Calculated properties

r2SCAN+rVV10 predicts that vacancy-compensated In-doped Pca2₁ ZrO₂, In on 12.5% of cation sites and vacancies on 3.12% of O sites (0 GPa, Zr₂₈In₄O₆₂ quasirandom supercell, single configuration) (remark: not checked against measurements) has a bulk modulus K (VRH) of 196 GPa and a VRH shear modulus of 90 GPa. HISS gives N on O's site in amorphous InGaZnO4 (cooled at 3 K/ps) (at an O site originally bonded to Ga at 1.84 Å, Ga at 1.86 Å, In at 2.20 Å, Fermi level at the conduction band minimum, against ½N2 and ½O2) (remark: a learned potential made the glass; not checked against measurements, and a related check on crystals missed; one site in one model; includes a lasting rearrangement of the glass) a formation energy in charge state +1 of 6.67 eV. r2SCAN ΔSCF on r2SCAN+rVV10 geometries predicts that a C atom (bonded to H, O and 2 C) of intact adsorbed iPrOH on (1̄11)-oriented monoclinic HfO₂ after surface hydroxylation (2.3 × 10¹⁴ terminal and 2.3 × 10¹⁴ bridging OH groups/cm²) (surface concentration Γ = 0.76 nm⁻²) (remark: not checked against measurements) has a core-level C 1s binding-energy shift (relative to C bonded to H, O and 2 C in gaseous iPrOH) of -0.58 eV, an initial-state part of the C 1s shift (relative to C bonded to H, O and 2 C in gaseous iPrOH) of 0.70 eV and a final-state (screening) part of the C 1s shift (relative to C bonded to H, O and 2 C in gaseous iPrOH) of -1.28 eV. DFT-r2SCAN gives Mg-Si co-doped wurtzite GaN with 8.33% Mg and 8.33% Si on the cation sites ((0001) film, εxx = εyy = 0%, single SQS cell (Ga₄₀Mg₄Si₄N₄₈), single ferroelectric domain) (remark: not checked against measurements) a C11 of 350 GPa, a C12 of 128 GPa, a C13 of 95 GPa, a C33 of 376 GPa and a C44 of 95 GPa. optB88-vdW//rev-vdW-DF2 gives the reaction Al(acac)(CH3)* → Al(acac)* + CH3* on Al/Rh-terminated RhAl(110) (acac: acetylacetonate) (remark: the same calculation in rev-vdW-DF2 missed its lab check) an energy barrier for the surface reaction from the adsorbed initial state of 1.10 eV. DFT-PBEsol predicts that a Pt(Sn) center in rutile stannic oxide in P4₂/mnm, no. 136 (charge state q = 0) has a Pt–O distance to the 6 nearest O neighbors of 2.02 angstrom and a Pt–O bond-stretching force constant (6 nearest O neighbours) of 11.0 eV/Å². DFT-r2SCAN gives the Σ15 (5-12)[11-2] symmetric tilt grain boundary in bcc Mo a largest interstitial void radius, measured to the nearest nucleus of 2.19 angstrom. RPBE//rev-vdW-DF2 predicts that Al(N(CH3)2)Cl2 adsorbed on Al/Ni-terminated NiAl(110) (remark: the same calculation in rev-vdW-DF2 missed its lab check on binding energies) has a harmonic Gibbs free energy of adsorption at 10 Pa and 200 °C of 0.50 eV, a harmonic Gibbs free energy of adsorption at 10 Pa and 300 °C of 0.79 eV and a harmonic Gibbs free energy of adsorption at 10 Pa and 400 °C of 1.07 eV. r2SCAN + transition-state theory with r2SCAN vibrations predicts that the Ta adatom on Si/Ta-terminated C40 TaSi2(11-20) (ideal cut, lowest-energy termination) (remark: this method missed its lab check on pure metals' adatoms; a lower path may exist; uses lower magnetic states in which it wasn't relaxed; this ideal face wouldn't be stable in equilibrium) has a log10[Dd (cm²/s)] along [001] at T = 300 °C of -34.7, a log10 of the surface-layer thickness–diffusivity product for mass transport (δD, cm^3 s^-1), 100 °C, along [001], at exact stoichiometry of -72.7, a log10 of the surface-layer thickness–diffusivity product for mass transport (δD, cm^3 s^-1), 300 °C, along [001], at exact stoichiometry of -50.6 and a log10 of the surface-layer thickness–diffusivity product for mass transport (δD, cm^3 s^-1), 400 °C, along [001], at exact stoichiometry of -44.5. PBE0-D3(BJ)/SMD//B3LYP-D4 with 12 explicit outer waters predicts that the aqueous equilibrium [WO2(OH)2(H2O)2] + C3H4O4 ⇌ [WO2(C3H3O4)(OH)(H2O)] + 2 H2O (ligand, in any protonation state: malonate) (remark: not checked against measurements, and ωB97M-V/SMD's mean absolute error on binding constants is 1.8 log units) has a base-10 logarithm of the equilibrium constant at 25 °C of 1.4. r2SCAN with semicore states predicts that an O atom (bonded to 2 In and 1 Ga at 1.86 to 2.20 Å) in a-InGaZnO (In:Ga:Zn = 2:3:1) (no defects, quench #1) (remark: such values missed their lab check; a learned potential made the glass; the sign means little, as η is near 1) has an electric quadrupole coupling constant C_Q of the O-17 nucleus of 4.36 MHz. PBEsol ΔSCF on r2SCAN+rVV10 geometries gives a surface N atom (bonded to 3 Si; 1.7 Å below the surface's top heavy atom; N-Si 1.73 Å; one of 3 alike) of pristine (0001) facet of β-phase Si₃N₄ (remark: its lab check passed, but had no case like this; the surface is metastable, as it has a lower form) a N 1s BE (vs. E_vac, one-point calibration to experiment) of 402.35 eV. PBEsol on HSE06 geometries gives the model's 2 O atoms bonded to two Si and one Sn in the amorphous SiO2 in a stack of amorphous SiO2 on rutile SnO2(101) (remark: atoms' shifts narrowly missed their lab check; one small model of the interface; includes this model's interface dipole) a mean initial-state O 1s binding-energy shift (relative to the mean line inside the rutile SnO2) of 0.10 eV, a lowest initial-state O 1s binding-energy shift (relative to the mean line inside the rutile SnO2) of -0.06 eV and a highest initial-state O 1s binding-energy shift (relative to the mean line inside the rutile SnO2) of 0.27 eV. ωB97M-V/SMD//B3LYP-D4 gives the aqueous cleavage of the Si-N bond of Si(NHSiH3)2F-NHSiH3 (a cluster model of silicon nitride) by H2PO4⁻ (3 further explicit waters, etchant at 1 mol/L, associative path) (remark: this method missed its lab check; ωB97M-V's Si-N barriers are far below those from measured etch rates) a Gibbs energy of activation at 25 °C taken as the largest increase from the reactants or any preceding minimum of 36.6 kJ mol⁻¹, a log10 k (Eyring, per bond, k in s⁻¹, 25 °C, 1 M etchant) of 6.4 and an Eyring log(k2/M⁻¹ s⁻¹) per bond at 25 °C and infinite dilution of 6.4. ωB97M-V//ωB97X-D3(BJ) gives the gas-phase dissociative electron attachment e⁻ + SiH3CH2SiH2Me → CH3SiH2CH2SiH2 + H⁻ (parent molecule: 1,3-disilabutane) (remark: not checked against measurements) a thermochemical reaction threshold ΔE(0 K) of 3.16 eV. r2SCAN-D4//ωB97X-D3(BJ) predicts that the gas-phase dissociative ionization e⁻ + IrMe(CO) → Ir(CO)⁺ + CH3 + 2 e⁻ (remark: not checked against measurements; includes a large, rough spin-orbit shift) has a thermochemical reaction threshold ΔE(0 K) of 11.09 eV.